Computed values

1. Ta4MoC5 [I4/m], compare: mixture: DFT-PBEsol volume in PBEsol 10.80 Å³ per atom, formation energy in PBEsol -0.524 eV per atom
2. Cs4MnS4 [P-1], compare: mixture: DFT-PBEsol volume in PBEsol 33.61 Å³ per atom, formation energy in PBEsol -0.940 eV per atom, largest moment on an atom in PBEsol 3.66 μB
3. Ba2NdBiO6 [P21/c], compare: mixture: DFT-PBEsol (remark: 4f levels left out) volume in PBEsol 16.45 Å³ per atom, formation energy in PBEsol -2.427 eV per atom
4. half-Heusler YNiBi [F-43m], compare: mixture: DFT-PBEsol volume in PBEsol 21.75 Å³ per atom, formation energy in PBEsol -0.735 eV per atom
5. NaLi2Ba3F9 [P6_3/mmc], compare: mixture: DFT-PBEsol volume in PBEsol 13.14 Å³ per atom, formation energy in PBEsol -3.443 eV per atom
6. ordered Cs0.2Rb0.8F [C2/m], compare: mixture: DFT-PBEsol volume in PBEsol 25.24 Å³ per atom, formation energy in PBEsol -2.622 eV per atom
7. Ba2(BO3)(NO3) [Pmmn], compare: mixture: DFT-PBEsol volume in PBEsol 13.14 Å³ per atom, formation energy in PBEsol -2.077 eV per atom
8. lanthanum yttrium oxide [R3c], compare: mixture: DFT-PBEsol volume in PBEsol 15.40 Å³ per atom, formation energy in PBEsol -3.525 eV per atom
9. In2Sn7 [R-3m], compare: mixture: DFT-PBEsol volume in PBEsol 26.53 Å³ per atom, formation energy in PBEsol 0.001 eV per atom
10. U2ONS2 [P-4m2], compare: mixture: DFT-PBEsol volume in PBEsol 15.24 Å³ per atom, formation energy in PBEsol -1.952 eV per atom, largest moment on an atom in PBEsol 1.20 μB
11. IrTeBr [P6_3mc], compare: mixture: DFT-PBEsol volume in PBEsol 25.41 Å³ per atom, formation energy in PBEsol -0.200 eV per atom
12. Bi3ThO4F5 [P2_1/m], compare: mixture: DFT-PBEsol volume in PBEsol 15.14 Å³ per atom, formation energy in PBEsol -2.502 eV per atom